Calculated properties

When ordered Ba0.5Sr0.5Ga2O4 (P1, triclinic) is calculated with PBEsol, the energy of formation is -2.30 eV per atom. When Al2SSe2 (I41md, tetragonal) is calculated with SevenNet-0 (machine-learned potential), the energy of formation is -0.91 eV per atom. We ran LDA on Mo3Pt2NiSi3 (P3m1) and found that its energy of formation is 0.03 eV per atom. We ran HSE06 on the Sc-Co-Sn compound Sc2CoSn (P4/mmm, tetragonal) (remark: doubtful: it includes the strain energy of another functional's geometry) and found that its energy of formation is -0.53 eV per atom. We ran MS-PBEl on SrO4 (strontium superoxide) (C2/c, monoclinic) (remark: doubtful: it includes the strain energy of another functional's geometry) and found that its energy of formation is -0.92 eV per atom. We ran r2SCAN on ordered SnS0.4Se0.2Te0.4 (I4mm, tetragonal) and found that its energy of formation is -0.30 eV per atom. We ran MACE-MPA-0 (machine-learned potential) on Al2Si2O7 (P21/c, monoclinic) and found that its energy of formation is -3.03 eV per atom. When Al2Si2O7 (metakaolinite) is measured, the formation enthalpy is -3341 kJ/mol (298 K). When the Co-Ni-Mn compound CoNi3Mn2 (P3m1, trigonal) is calculated with r2SCAN (remark: doubtful: it includes the strain energy of another functional's geometry), the energy of formation is 0.20 eV per atom. We ran MACE-MPA-0 (machine-learned potential) on vanadium tantalum titanium nitride (VTa2TiN4) (P3m1, trigonal) and found that its energy of formation is -1.13 eV per atom. When the Fe-Ag-Zn compound FeAg9Zn2 (P4/mmm, tetragonal) is calculated with r2SCAN (remark: doubtful: it includes the strain energy of another functional's geometry), the energy of formation is 0.12 eV per atom. When the Fe-Pt-Ni compound FePt3Ni2 (Cmmm, orthorhombic) is calculated with PBEsol, the energy of formation is -0.16 eV per atom. We ran PET-OMAD-S (machine-learned potential) on Ag2CdSiSeTe3 (Aem2, orthorhombic) (Cm order with 42% unlike pairs) and found that its energy of formation is -0.15 eV per atom.